Computed values

With r²SCAN+rVV10, we obtain for the Y2SiO5(001) (X2 oxyorthosilicate structure)/Os(0001) interface (remark: this method failed a lab check: a work of adhesion's change between two substrates) a work of separation of 1.08 J/m², a work of adhesion (at most twice the metal's surface energy) of 1.08 J/m² and a contact angle of 135 degrees. Calculations on Pt(100) on a ZnP2(001) substrate with r²SCAN+rVV10 (remark: this method failed a lab check: work of separation) yield a work of separation of 2.75 J/m². Calculations on IrO2(110) on a Cu(100) substrate, coincidence cell 4 with r²SCAN+rVV10 yield a work of separation of 2.56 J/m², a shortest distance across of 1.88 Å and a contact potential of 1.51 eV. Calculations on tetragonal YSi2(101) on a Bi2GeTe4(0001) substrate with r²SCAN+rVV10 (remark: this method failed a lab check: work of separation) yield a work of separation of 0.864 J/m². With r²SCAN+rVV10, we obtain for NbSe2(0001) on a LiC(112) substrate (remark: this method failed a lab check: work of separation) a work of separation of 0.273 J/m². Calculations on Pt(111) on an IrGe4(0001) substrate with r²SCAN+rVV10 yield a work of separation of 3.31 J/m² and a shortest distance across of 2.35 Å. Calculations on the Ta-terminated TaN(10−12) (tungsten carbide structure)/Tl(0001) interface with r²SCAN+rVV10 yield a work of separation of 2.10 J/m², a work of adhesion (at most twice the metal's surface energy) of 0.938 J/m², a contact angle of 0 degrees and a spacing of 2.21 Å. With r²SCAN+rVV10, we obtain for ZnPtF6(01-12) on a MgCl2(0001) substrate a work of separation of 0.140 J/m², a shortest distance across of 2.73 Å and an interface dipole of 0.0309 eV. With r²SCAN+rVV10, we obtain for ScAlN2(010) [wurtzite (10-10)] on a Ge(111) substrate, coincidence cell 3 a work of separation of 1.65 J/m², a shortest distance across of 1.98 Å and an interface dipole of -2.65 eV. Calculations on trigonal Si3N4(10-10) on a RbLaO2(10-14) substrate with r²SCAN+rVV10 yield a work of separation of 2.06 J/m², a shortest distance across of 1.62 Å and an interface dipole of 2.74 eV. Calculations on ThNiSn(110) on a CuInS2(110) substrate with r²SCAN+rVV10 yield a work of separation of 1.74 J/m², a shortest distance across of 2.42 Å and an interface dipole of -1.11 eV. With r²SCAN+rVV10, we obtain for Ni(111) on an YOF(0001) substrate (remark: this method failed a lab check: work of separation) a work of separation of 0.553 J/m². With r²SCAN+rVV10, we obtain for P3121 GeO2(10-10) on P31c Si3N4(10-10) a work of separation of 3.04 J/m², a shortest distance across of 1.62 Å and an interface dipole of -0.384 eV. Calculations on the LaAlO3(11−20) (rhombohedral perovskite structure)/Au(001) interface with r²SCAN+rVV10 (remark: this method failed a lab check: a work of adhesion's change between two substrates) yield a work of separation of 0.940 J/m², a work of adhesion (at most twice the metal's surface energy) of 0.935 J/m² and a contact angle of 109 degrees. With r²SCAN+rVV10, we obtain for Ar(100) on a Ge(100) substrate a work of separation of 0.135 J/m², a shortest distance across of 3.71 Å and an interface dipole of -0.217 eV. Calculations on CrGeTe3(0001) on a hexagonal MoTe2(0001) substrate with r²SCAN+rVV10 yield a work of separation of 0.281 J/m², a shortest distance across of 3.87 Å and an interface dipole of 0.108 eV.